DFT results

Task: estimate the LAK result for ordered Hf0.8Zr0.2Se2 (P-3m1).
Answer: calculated E_g^dir 1.417 eV

Q: What does r2SCAN+rVV10 give for Be12Cr (I4/mmm)?
A: The calculated band-gap energy is 0.0 eV.
When it is measured, the band gap is 0 eV (a metal, no gap).

Task: estimate the PBEsol+D3(BJ) result for 2H β-GaSe ((0001) in-plane biaxial strain of -1.2%) (remark: doubtful).
Answer: electron effective mass m* 0.11 m0
In the lab, unstrained GaSe (hexagonal, P63/mmc) shows an electron mass of 0.5 m_e (in the basal plane).

Q: What does PBE+D3(BJ) give for Mo2ReS8V (Pmm2) ((010) in-plane biaxial strain of +2%)?
A: The longest S bond length in the first coordination shell is 2.422 angstrom and the out-of-plane strain normal to (010) is -0.317 %.

Q: What does PBE give for a sheet of HfTaTe4 (+3% biaxial strain in its plane)?
A: The workfunction is 4.5 eV.

Q: What does r2SCAN+D3(BJ) give for a two-dimensional crystal of BiInTe3 (remark: doubtful)?
A: The conduction band minimum below the vacuum level is 4.6 eV.

Q: What does HSE06 give for a sheet of In3SbTe6?
A: The calculated E_g^dir is 1.068 eV.

Task: estimate the r2SCAN result for B2 MgPd (+3% uniaxial deformation along [001], cell otherwise fixed).
Answer: average nearest-neighbor distance 2.760 angstrom, smallest first-neighbour distance of palladium 2.760 angstrom and longest Pd bond length in the first coordination shell 2.760 angstrom

Task: estimate the LDA result for PbSSeSn (P4/mmm) (under uniaxial strain of +1% in the [110] direction).
Answer: cell volume per atom 26 Å³/atom

Task: estimate the PBE result for BaInScSi2 (Cmmm) ((001) in-plane biaxial strain of -2.4%).
Answer: a 10.71 angstrom, b 11.77 angstrom, lattice constant c 3.933 angstrom, ρ 4.733 g/cm3, average nearest-neighbor distance 2.766 angstrom and smallest first-neighbour distance of scandium 2.768 angstrom

Task: estimate the MACE-MPA-0 (machine-learned potential) result for Fe2Co4InSb (R-3m) (+6.75% shear strain between [11-20] and [1-100]).
Answer: strain energy per atom 15.57 meV per atom and shearing stress (τ) 5.545 GPa

Q: What does MACE-MPA-0 (machine-learned potential) give for PtPd2NiSi4 (Pm)?
A: The lowest optical phonon frequency at Γ (imaginary shown as negative) is 68.84 cm-1.